Calculated properties

- ZB InP, beryllium-on-indium substitution paired with a selenium-on-phosphorus substitution (BeIn–SeP): r²SCAN lowest calculated energy vs. the NN pair (charge 0, separation 4.9 Å) 0.16 eV
- (101)-oriented AgCuIn2Se4 surface in I-4, tetragonal, terminated by Se over In, from the bulk band edges: r2SCAN+rVV10 ionization energy 5.37 eV
- AgCuZnSnSe4 in I-4, tetragonal, silver vacancy defect (VAg): HSE (0/-) charge transition level above the VBM 0.03 eV, (0/-) charge transition level below the CBM 0.76 eV
- (110)-oriented Ni3Sb4O6F6 surface in I-43m, cubic, terminated by a half-occupied layer of Ni2F2 over Sb, from the bulk band edges: HSE electron affinity (EA) 2.47 eV
- (210)-oriented NaPrTe2 surface in Fd-3m, cubic, terminated by Pr0.5Te0.5 (out of NaPrTe2) over NaPr0.5Te1.5 (out of NaPrTe2) and NaPrTe2, from the bulk band edges: HSE (remark: 4f levels left out) ionization energy 4.53 eV
- CaMgSi in Pnma, orthorhombic, terbium-on-calcium substitution (TbCa): HSE (remark: 4f levels left out) (+/0) charge transition level above the VBM 0.28 eV, (+/0) charge transition level below the CBM 0.01 eV
- (10-10)-oriented SrLaPd4In2 surface in P-6m2, hexagonal, terminated by a half-occupied layer of In over SrPd2 and, on the other side, terminated by a half-occupied layer of In over LaPd2: r²SCAN γ_avg 1.09 J/m^2, mean tensile surface stress averaged over in-plane directions 0.9 N/m
- (210)-oriented YIrSn surface in Pnma, orthorhombic, terminated by Ir over Y: r²SCAN tensile surface stress τ averaged over in-plane directions 1.2 N/m
- ordered Ga0.25Al0.75N in Pmn21, orthorhombic, neutral nitrogen vacancy defect (VN), Wyck. 4b, frac. coords. 0.24 0.66 0.38, N-rich environment: r²SCAN E_form 5.75 eV
- (0001)-oriented HfMn2 surface in P63/mmc, hexagonal, terminated by Hf over Mn: r²SCAN E_vac − EF 3.94 eV
- (010)-oriented V4OF11 surface in P1, triclinic, terminated by 2 F over V2OF, from the bulk band edges: HSE ionization energy 8.64 eV
- SbPS4 in P-1, F on S's site, site 2i at 0.24 0.63 0.66, in the growth that favours it most: r2SCAN+rVV10 with HSE06 band edges energy of defect formation with the Fermi level at the gap centre 0.72 eV
- TiO2 in I41/amd, Au migration by the interstitial mechanism, anatase, charge +3: HSE ΔEm for 3D migration 1.87 eV
- Rh2O3(II)-type Al2O3, silicon-on-aluminum substitution (SiAl): HSE (+/-) charge transition level above the VBM 6.52 eV, (+/-) charge transition level below the CBM 0.97 eV
- Fe3Pt in Fm-3m, (100) surface, ending in FePt over 2 Fe and, on the other side, ending in 2 Fe over FePt: r²SCAN γ_avg 2.53 J/m^2, mean tensile surface stress averaged over in-plane directions 1.9 N/m
- (010)-oriented CsSbSe2 surface in P21/c, monoclinic, terminated by a half-occupied layer of Se over Sb, Se, Cs, Cs, Se, Sb, 2 Se and Sb, from the bulk band edges: r2SCAN+rVV10 ionization energy 5.67 eV
- CdSiAs0.5P1.5 in I-42d, random alloy: r²SCAN ⟨dNN(Cd–As)⟩ 2.63 Å, ⟨dNN(Cd–P)⟩ 2.57 Å, ⟨dNN(Si–As)⟩ 2.35 Å, ⟨dNN(Si–P)⟩ 2.26 Å
- tetragonal YNbO4 in I41/a, tetragonal, yttrium vacancy defect (VY): HSE (remark: further charges may be stable) (2+/+) charge transition level above the VBM 1.30 eV, (2+/+) charge transition level below the CBM 4.16 eV, (+/-) charge transition level above the VBM 1.35 eV, (+/-) charge transition level below the CBM 4.11 eV, (-/3-) charge transition level above the VBM 1.38 eV, (-/3-) charge transition level below the CBM 4.08 eV
- rhombohedral YOF in R-3m, rhombohedral, bromine hopping between interstitial positions, q = +1: HSE ΔEm for 3D migration 1.97 eV
- SrMg3SiN4 in I41/a, Co on Mg's site, site 16f at 0.02 0.41 0.56: r2SCAN with HSE06 band edges (-/2-) charge transition level above the VBM 3.48 eV, (-/2-) charge transition level below the CBM 0.28 eV
- cinnabar-type HgTe, tellurium antisite on the mercury site (TeHg): r2SCAN+rVV10 with HSE06 band edges (remark: further charges may be stable) full width at half maximum of the emission band at 300 K for hole capture at charge -2 0.23 eV
- ZrRh in Cmcm, (021) surface, ending in ZrRh over Zr: r²SCAN surface energy σ 2.11 J/m^2
- (100)-oriented C2H3CuN4S surface in P21/c, monoclinic, terminated by H (out of CH) over C (out of CH) and 2 H, from the bulk band edges: r2SCAN+rVV10 ionization energy 3.46 eV
- ordered Mg0.125Zn0.875Se in F-43m, cubic, interstitial hydrogen (H_i), at the allowed chemical potentials that minimize its formation energy: r2SCAN with HSE06 band edges formation energy at the VBM for charge state +1 0.73 eV, formation energy at the VBM for charge state -1 3.95 eV